Computed values

zincblende GaP (No. 216), H–vacancy complex (H_{i}–V_{P}), charge +2, atom: Ga with 1 H at 1.63 Å and 3 P at 2.36 Å, 1.6 Å from the defect
functional: HSE06 ΔSCF on r²SCAN geometries
remark: such values missed their lab check, which had only other elements; one k-point can split like atoms by about 0.3 eV
Ga 2p BE shift vs. pristine crystal: 0.49 eV

a-HfO2 with OH coverage of 6.7 nm⁻², C atom (in C12H29N3Ta; bonded to N and 3 C) of the adsorbed product of the step O-H* + Ta(NtBu)(NEt2)3 → O-Ta(NtBu)(NEt2)2* + HNEt2, 0.84 nm⁻² coverage
functional: r²SCAN ΔSCF on r²SCAN+rVV10 geometries
remark: its lab check passed, but had no case like this; one small patch, and a learned potential made the glass; the product may have lower forms
binding energy Eb of the carbon 1s level with respect to the vacuum level of the surface without adsorbates (calibrated to one measured line): 290.06 eV

tin-doped rutile GeO2 (P42/mnm), 6.25% Ge-site substitution, 2.2×10²¹ cm⁻³, periodic neutral impurities, r2SCAN lattice of the undoped host, spin-orbit coupling neglected
functional: HSE06 on r²SCAN geometries
remark: not checked against measurements
host-band free-carrier count per dopant: 0.00
calculated host Eg without dopants: 3.719 eV
calculated HOMO–LUMO gap of the doped supercell over the sampled k-points: 3.861 eV

amorphous Ga2O3, Ga atom (bonded to 4 O; 2.66 Å from the defect) at an O vacancy holding one H (charge -1; as H on metal; the missing O was bonded to 3 Ga; nearest metals Ga at 2.0 Å, Ga at 2.0 Å, Ga at 2.6 Å, Ga at 2.7 Å and Ga at 3.0 Å)
functional: HSE06 on r²SCAN geometries
remark: such values missed their lab check; a learned potential made the glass; metals trap two of the electrons
NQCC C_Q for Ga-71: 9.5 MHz

α-cristobalite SiO2(101) with 4.9 single silanols per nm², C atom (in a molecule with no bond to the surface; bonded to H, 2 C and Mo; one of 12 alike) of intact adsorbed Mo(C6H6)2, coverage 0.61 per nm²
functional: HSE06 ΔSCF on r²SCAN+rVV10 geometries
remark: its lab check passed, but had no case like this
binding energy Eb of the carbon 1s level with respect to the vacuum level of the surface without adsorbates (calibrated to one measured line): 290.09 eV

HfZrO4 (Pc), Si on Hf's site next to a vacancy of O, on the O site with 2 Hf + 1 Zr neighbours at a mean 2.11 Å, net spin 0 μB at charge 0 and 1 μB at charge -1, in a metastable form at charge -1
functional: r2SCAN
remark: it has rearranged away from the named sites
total mass-weighted distortion ΔQ (0/-1): 2.01 amu^½ Å
largest atomic displacement between the 0 and -1 charge states: 0.17 angstrom

H2O2(ads) → OOH(ads) + H(ads) on Mo(110) at a C6H6 precoverage of 1.7 nm⁻², surface cell area 1.75 nm²
functional: rev-vdW-DF2
remark: this method missed its lab check on clean surfaces' barriers; only an estimate, as no saddle converged; a reactant or product has no intact minimum; the clean surface's cell may differ in width; the clean surface's value is doubtful
ΔETS relative to the clean surface (gas-phase reference for both): 0.15 eV

fluorine-passivated α-Al2O3(0001) with 10.2 fluorine atoms per nm², top Al atom (originally bonded to 3 F and 3 O) carrying 2 CH3 (the surface has 2 F fewer), 1.37 nm² cell of a rebuilt version of the surface
functional: r²SCAN+rVV10
remark: a state may be metastable; the surface has many rebuilt forms, and lower ones may exist
displacement of the Al atom toward the vacuum: 0.57 angstrom

IrAl (No. 221), Pt diffusing by the vacancy mechanism, on the Ir sublattice, in a pair with one Ir vacancy
functional: r2SCAN
remark: this method missed its lab check; the ideal crystal is unstable in this method; an upper bound
Q at fixed vacancy concentration: 4.78 eV

gallium zinc oxide (amorphous, 2 Ga per 1 Zn), O atom (neighbours Ga at 1.85 Å (which has 5 O), Zn at 1.88 Å (4 O), Zn at 1.95 Å (4 O)), melt-quench model no. 7, without defects, 1 eV smearing, energy calibration from the experimental ZnO peak position
functional: r²SCAN with a full core hole
remark: not checked against measurements; a learned potential made the glass
O K-edge XANES peak height (absolute cross section, peak 1 of 4): 1.14 Mb
σ_peak (O K-edge, 2nd of 4 peaks): 0.92 Mb
maximum cross-section of the 3rd of 4 peaks in the O K-edge absorption spectrum: 0.54 Mb
absolute height of the 4th of 4 oxygen K-edge XAS peaks: 0.41 Mb

Al-for-Ge substitution in suspended single-layer GeSe with puckered (phosphorene-like) structure
functional: r²SCAN+rVV10 + spin-orbit coupling
remark: such values missed their lab check
trap level Et − Ev (+1/0): 0.37 eV
donor ionization energy (+1/0): 1.20 eV
(+1/0) charge transition level relative to the vacuum level: -4.60 eV
acceptor ionization energy (0/-1): 1.08 eV
trap depth Ec − Et (0/-1): 0.49 eV
(0/-1) charge transition level relative to the vacuum level: -3.89 eV

decomposition of adsorbed Ti(CH3)Cl3 to adsorbed Ti(CH2)Cl3 and adsorbed H on silicon-terminated C54 TiSi2(111) with 17.6 preadsorbed titanium atoms per square nanometer, surface cell area 1.36 nm²
functional: optB88-vdW//rev-vdW-DF2
remark: the same calculation in rev-vdW-DF2 missed its lab check on clean surfaces' barriers; the program warned about an electronic state
apparent activation barrier, referenced to the gas-phase reactant: -5.06 eV

β-Si3N4(0001) with 6.0 NH2 and 6.0 NH per nm², band of the antisymmetric N-H stretch of weakly hydrogen-bonded NH2 bonded to Si (one mode per cell) at the reacting site before the step N-H* + SiHCl3 → N-SiHCl2* + HCl, 1.5 nm² cell
functional: r²SCAN+rVV10
remark: not checked against measurements
infrared band strength per cell for out-of-plane polarisation: 3.7 km/mol

wurtzite GaN, F–P complex (F_{i}–P_{N}), charge +1, Cs symmetry, local vibrational mode: the 2nd highest of 4, mainly a stretch of Ga-P, in a phonon gap
functional: PBEsol at r²SCAN's lattice
remark: its lab check passed, but had no case like this
ω_harm: 472 1/cm

amorphous In-Ga-Zn oxide (In:Ga:Zn = 2:1:3), O atom (bonded to 2 In, 1 Ga and 1 Zn; 2.83 Å from the defect) at interstitial H (charge +1; as a hydroxyl; nearest metals Ga at 2.5 Å, In at 2.5 Å, Ga at 2.8 Å, Zn at 2.9 Å and In at 2.9 Å)
functional: r2SCAN
remark: not checked against measurements; a learned potential made the glass; without the cell's charged background, about 0.2 eV higher per unit of positive charge; with the core hole its sign may differ
O 1s BE shift (initial state only) vs. mean O BE of the defect-free film: 0.41 eV
initial-state ΔBE(O 1s) vs. the same atom without the defect: 0.05 eV

gallium zinc oxide (amorphous, 1 Ga per 2 Zn), Zn atom (bonded to 4 O at 1.91 to 2.20 Å), quenched sample no. 3, free of defects
functional: LAK on r²SCAN geometries
remark: such values missed their lab check; a learned potential made the glass
⁶⁷Zn quadrupole coupling C_Q (eQV_zz/h): 21.6 MHz

an O vacancy near the interface of SiO2 on the polar faces of 4H-SiC, 3.1 Å into the amorphous SiO2 from interface 1, the Si face, (0001), of 4H-SiC against SiO2, total charge 0, reaction: Si-Si + a free H atom → Si• + H-Si, or a bridge of H
functional: RPBE
remark: one path at one site in one model; not checked against measurements
transition-state energy relative to the neutral site plus a free H atom: 0.92 eV
EFS relative to neutral site + free H atom: -0.80 eV

a single Pt adatom on Cu(110) under 1.5% of biaxial compression
functional: r²SCAN+rVV10
minimum adatom–Cu distance in the ground-state adsorption geometry: 2.47 angstrom
adatom z coordinate at its ground-state site, with the clean surface's topmost atom at z = 0: 1.24 angstrom
Bader charge q in the most favorable site: -0.59 e
unsigned Hirshfeld spin moment of the adatom in its ground-state adsorption site: 0.00 Bohr magnetons

F diffusion along the Rh(111)/β-Si3N4(0001) coincidence interface, coincidence-site match of 25:3 surface cells, θ = 30°, Si3N4 strain 2%, 2%
functional: RPBE
remark: the same calculation in r2SCAN missed its lab check; an idealized interface; metastable, as the host can rebuild around the defect
energy of the segregated solute minus that at its most stable site in bulk Rh: -3.19 eV

indium gallium oxide (amorphous, 2 In per 1 Ga), In atom (bonded to 7 O; 3.94 Å from the defect) at an O vacancy (charge +2; the missing O was bonded to 4 In; nearest metals In at 2.3 Å, In at 2.3 Å, In at 2.5 Å, In at 2.7 Å and Ga at 3.8 Å)
functional: r2SCAN
remark: not checked against measurements; a learned potential made the glass; without the cell's charged background, about 0.2 eV higher per unit of positive charge; with the core hole its sign may differ
In 1s BE shift (initial state only) vs. mean In BE of the defect-free film: 0.24 eV
initial-state ΔBE(In 1s) vs. the same atom without the defect: 0.03 eV

the reactant complex of the gas-phase oxidative addition IrCl(CO)2 + HI → IrHClI(CO)2, singlet
functional: r²SCAN-D4//ωB97X-D3(BJ)
remark: not checked against measurements
H − H(separated reactants) at 298 K: -63.2 kJ/mol

3C-SiC (No. 216), interstitial N atom, 3C polytype, charge 0, C2v symmetry, atom: the defect's N, with 1 C and 2 Si as neighbours
functional: r2SCAN
single-atom spring constant k_max along the stiffest direction with all other atoms clamped: 48.3 eV/Å²
middle eigenvalue of the on-site force-constant matrix with all other atoms held fixed: 43.2 eV/Å²
self-force constant along the softest principal axis with the rest of the lattice frozen: 4.28 eV/Å²

freestanding (001)-oriented ZrO2 thin film 6 cation layers thick, cut from the ferroelectric orthorhombic Pca2_1 phase, polar axis c, with 1 × (O added as a peroxide) on each face per 27 Å² cell, faces named by its polarization as cut
functional: r²SCAN on r²SCAN+rVV10 geometries
remark: not checked against measurements; the film left that phase as it relaxed, and what it became depends on the search
vacuum level (VL) offset of the +P face with respect to the −P face: 0.00 eV

AlN(0001) with 75% of the surface Al atoms terminated by NH2 and 25% by NH3, after replacement of 9.0 NH2/nm² with Br, removal of one surface atom as AlBr3(g), 1.00 nm² surface cell
functional: rev-vdW-DF2//r²SCAN+rVV10
remark: not checked against measurements; a rebuilt layer, which a real surface needn't reach; an upper bound; the polar slab has an unscreened field
lowest removal energy found among the sites, with any ligands supplied by the surface: 1.15 eV

the reaction SiHCl3* → SiHCl2* + Cl* on Si-terminated IrSi(011) (axes b < a < c) precovered with 19.1 Ir per nm², 1.57 nm² cell
functional: RPBE//rev-vdW-DF2
remark: not checked against measurements; the surface itself rearranges; it may split as it lands; an adsorbed state may be short-lived
ΔEr (each adsorbed species calculated separately): -1.19 eV

(2×1) phase of H-covered Ge(001), reaction GeH4(g) + H* → GeH3* + H2(g) (exchange with a surface group; the molecule's Ge atom gives one of its own H atoms to the leaving group, and takes the surface's) at a surface Sn atom next to Ge, 2.56 nm² surface cell
functional: RPBE//r²SCAN+rVV10
remark: not checked against measurements
activation barrier from the adsorbed state: 1.99 eV
TS energy vs. separated reactants: 2.17 eV
energetic span δE, max(Ej − Ei) with state j after state i, desorption included: 2.17 eV

intermediate complex on the reactant side of the transition state for the gas-phase insertion SiH2I2 + SiHCl → SiH2ClSiHI2, singlet state
functional: PW6B95-D3(BJ)//ωB97X-D3(BJ)
remark: not checked against measurements
H − H(separated reactants) at 298 K: -37.5 kJ/mol

gallium zinc oxide (amorphous, 1 Ga per 1 Zn), Zn atom (bonded to 4 O; 3.87 Å from the defect) at an O vacancy (charge 0; the missing O was bonded to 2 Ga and 1 Zn; nearest metals Ga at 1.5 Å, Ga at 1.7 Å, Zn at 2.5 Å, Ga at 3.5 Å and Ga at 3.8 Å)
functional: LAK on r²SCAN geometries
remark: such values missed their lab check; a learned potential made the glass
⁶⁷Zn quadrupole coupling C_Q (eQV_zz/h): 26.5 MHz

InAl3As4 (P-43m), Ir on Al's site, an ordered alloy
functional: HSE06
zero-phonon line (ZPL) for hole capture at q = -1: 1.42 eV
reorganization energy for hole capture by the q = -1 defect: 0.17 eV
average phonon energy for hole capture in charge state -1: 27 meV
Huang–Rhys factor (lower bound) for hole capture in the -1 charge state: 6.4
crossing-point barrier for nonradiative multiphonon hole capture by the center in charge state -1: 2.25 eV
luminescence peak if a centre of charge -1 captures a hole radiatively: 1.25 eV

amorphous In-Ga-Zn-O (In:Ga:Zn = 10:1:1), O atom (bonded to 4 In; 3.51 Å from the defect) at an O vacancy with one H 2.3 Å away (charge -1; as H on metal; the missing O was bonded to 3 In; the metals nearest to the vacant site are In at 1.5 Å, In at 1.9 Å, In at 2.3 Å, In at 3.1 Å and In at 3.5 Å)
functional: r2SCAN
remark: such values missed their lab check; a learned potential made the glass; it may ionize in a larger cell; metals trap two of the electrons, and in HSE06 such forms are almost never as stable as charge +1
¹⁷O NMR quadrupolar coupling parameter C_Q: 3.20 MHz
quadrupole asymmetry parameter η: 0.56

amorphous In-Ga-Zn oxide (In:Ga:Zn = 1:4:1), O atom (of a hydroxyl; neighbours Ga at 1.87 Å (which has 4 O), In at 2.25 Å (6 O); H at 0.971 Å; 0.97 Å from the defect) at interstitial H (charge +1; as a hydroxyl; nearest metals Ga at 2.3 Å, In at 2.8 Å, Ga at 3.0 Å, Zn at 3.1 Å and Ga at 3.2 Å), 1 eV broadening, energy scale calibrated to ZnO's measured peak
functional: r²SCAN with half a core hole
remark: such values missed their lab check; a learned potential made the glass; includes a lasting rearrangement of the glass
O K-edge XANES onset energy at σ = 0.25 Mb: 534.23 eV
centroid energy of the O K-edge absorption spectrum between 528 and 548 eV: 539.87 eV
O K-edge XAS peak position (1st of 2 peaks): 537.6 eV
O K-edge XAS peak position (peak 2 of 2): 539.4 eV

the reaction CH2C(O)CC(CH)O* → CH2C(O)CCO* + CH* on Ir(211) precovered with 3.7 O per nm², 1.09 nm² cell
functional: optB88-vdW//rev-vdW-DF2
remark: not checked against measurements
ΔEr (each adsorbed species calculated separately): -0.04 eV